| Compound | Symmetry | System | Functional | Remark | Diffusion activation energy Q of Pd in the c direction at 300 °C (net atomic transport, not tracer) [eV] | Activation volume ΔV* of the net-transport diffusion coefficient of Pd along c (not the tracer coefficient) [atomic volumes] |
|---|---|---|---|---|---|---|
| Pd2Si | P-62m | 0.2 at.% excess Si | r²SCAN + transition-state theory with r²SCAN vibrations | this method missed its lab check on diffusion in compounds; the crystal distorts easily, so it may depend on the cell; a lower path may exist | 1.43 | 0.79 |